Simulation summary

Compound; Space group; System; Method; Remark; Result
AuNd2Si2Zn; P-6m2, hexagonal; pressurized to 4 GPa; PBEsol+U; -; "electronic density of states near the Fermi level (within about 0.2 eV) 0.619 states/eV per atom; electron spin polarization in an energy window around EF 11.64 %; largest local spin magnetic moment μ_spin 2.955 μB"
CuGe3Sr; I4mm, tetragonal; -; SOGGA; -; electronic density of states near the Fermi level (within about 0.2 eV) 0.228 states/eV per atom
TiHfCr4; F-43m; -; DFT-r2SCAN; -; electronic density of states near the Fermi level (within about 0.2 eV) 0.506 states/eV per atom
CoInMn2; P4mm, tetragonal; -; AM05; -; "electronic density of states near the Fermi level (within about 0.2 eV) 1.176 states/eV per atom; mean magnitude of the group velocity on the Fermi surface 1.674 10⁵ m/s; electron spin polarization in an energy window around EF 0.28 %; largest local spin magnetic moment μ_spin 2.138 μB"
Br6Cu2Mo; R-3, rhombohedral; -; TM; -; "electronic density of states near the Fermi level (within about 0.2 eV) 0.801 states/eV per atom; electron spin polarization in an energy window around EF 98.98 %; largest local spin magnetic moment μ_spin 2.263 μB"
CHf2N3Zr2; P4mm, tetragonal; -; DFT-HSE06; -; electronic density of states near the Fermi level (within about 0.2 eV) 0.242 states/eV per atom
La2Rh; R-3m; -; DFT-PBEsol; doubtful: it relaxed to a cell whose proportions differ from the given one's by over 8%; "electronic density of states near the Fermi level (within about 0.2 eV) 1.024 states/eV per atom; mean magnitude of the group velocity on the Fermi surface 3.780 10⁵ m/s; polycrystalline shear modulus in the Voigt-Reuss-Hill approximation 13.02 GPa; Hill Young's modulus EH 33.85 GPa; elastic stiffness constant C11 64.11 GPa; elastic stiffness constant C12 38.13 GPa"
diniobium carbide; P-3m1, trigonal; uniaxially strained by -3.6% along [0001], zero transverse strain; MS1; -; "electronic density of states near the Fermi level (within about 0.2 eV) 0.453 states/eV per atom; mean magnitude of the group velocity on the Fermi surface 3.369 10⁵ m/s; total energy per atom referenced to zero strain 27.39 meV per atom; uniaxial normal stress (compression negative) -17.29 GPa"
Ge2MnSe4; R-3m, rhombohedral; pressurized to 2 GPa; DFT-HSE06; -; "electronic density of states near the Fermi level (within about 0.2 eV) 0.273 states/eV per atom; electron spin polarization in an energy window around EF 33.58 %; largest local spin magnetic moment μ_spin 4.213 μB"
Al4BSb5; R3m, rhombohedral; -; revTPSS; -; electronic density of states near the Fermi level (within about 0.2 eV) 0.034 states/eV per atom
Ni4RhTa; F-43m, cubic; (001)-plane biaxial strain: -0.75%; DFT-PBEsol; -; "electronic density of states near the Fermi level (within about 0.2 eV) 1.108 states/eV per atom; total energy per atom referenced to zero strain 1.870 meV per atom; average of the two in-plane principal stresses (tension taken as positive) -3.489 GPa"
IrAg7; Fm-3m; +3% biaxial strain in the (001) plane, other dimensions held; DFT-PBEsol; -; "electronic density of states near the Fermi level (within about 0.2 eV) 0.416 states/eV per atom; total energy per atom referenced to zero strain 24.73 meV per atom; average of the two in-plane principal stresses (tension taken as positive) 7.457 GPa"
Mg4ScSr; F-43m, cubic; +2.4% strain applied along the [110] axis; DFT-PBEsol; -; "electronic density of states near the Fermi level (within about 0.2 eV) 0.889 states/eV per atom; total energy per atom referenced to zero strain 2.689 meV per atom; uniaxial normal stress (compression negative) 1.249 GPa"
C2FHf3; P-3m1, trigonal; lattice fixed to that of Hf3C2N; DFT-HSE06; -; electronic density of states near the Fermi level (within about 0.2 eV) 0.215 states/eV per atom
ordered BaMg0.5Cd1.5Ge2; C222, orthorhombic; (001)-plane biaxial strain: -1%; r²SCAN-L; doubtful; electronic density of states near the Fermi level (within about 0.2 eV) 0.273 states/eV per atom
AlPPb; R3m, rhombohedral; -; optB88-vdW; -; electronic density of states near the Fermi level (within about 0.2 eV) 0.436 states/eV per atom